Computed values

compound  space group  system  method  remark  result  measured
AlGa5N5As  P3m1  at 12 GPa  HSE06  -  calculated band gap 0.0 eV  -
Co3Nb  I4/mmm  at 1.5 GPa  PBEsol  -  volume 12 Å³/atom  -
C16H16N2Se4  P-1  -  HSE06+D3(BJ)  doubtful: it includes the strain energy of another functional's geometry  energy of formation 0.1 eV/atom  -
cubic perovskite NiTlF3  -  under biaxial strain of -2% in the (110) plane  PBEsol  -  net moment 0.0 μB/atom  unstrained NiTlF3 (6H, P63/mmc): saturation moment per atom 0.084 μB (77 K)
Cu5FeV2  P-4m2  -  PBEsol  -  lattice constant a 3.991 Å; lattice constant c 5.867 Å; density 8.447 g/cm³; mean distance to the nearest neighbour 2.453 Å  -
Ta2SrO6  P4/mmm  under biaxial strain of +1% in the (001) plane  HSE06  -  onset of strong absorption (10 per μm) 4.780 eV; reflectance at 589 nm 12.20 %; refractive index at 589 nm 2.073; extinction coefficient at 589 nm 0.000; refractive index at 193 nm 2.306; extinction coefficient at 193 nm 1.067  -
HgZn3STe3  R3m  -0.75% biaxial strain in the (0001) plane  HSE06  -  calculated smallest direct gap 0.510 eV  -
GaNi6Mn  P4/mmm  ε_[001] = -1.6%, uniaxial  LAK  -  net moment 0.9 μB/atom  -
Ti2Pd2GaSb  Pmn21  -  PET-OMat-S (machine-learned potential)  -  energy relative to the I-42d order 8.873 meV/atom  -
CrCuCl3Br  P1  -  PBEsol  not the ground state  volume 25 Å³/atom  -
Al4CuCo5WTi  Pmmm  -  MACE-MPA-0 (machine-learned potential)  -  bulk modulus 195 GPa  -
ordered SnS0.2Se0.6Te0.2  R3m  -  HSE06  -  calculated smallest direct gap 0.342 eV  -